{"formula": "O interstitial near the amorphous Al2O3/bixbyite In2O3(001) interface", "case": "0.0 Å into the amorphous Al2O3 from interface 2, bonded to 2 Al + 1 O at charge +2, bonded to 4 In at charge -2", "xc": "DFT-r2SCAN", "remark": "one site in one model; shallow levels aren't counted", "most stable charge state for EF at the bixbyite In2O3 VBM [e]": 1, "energetically favoured charge state with the Fermi level at the CB edge of bixbyite-phase In2O3 [e]": 0.00}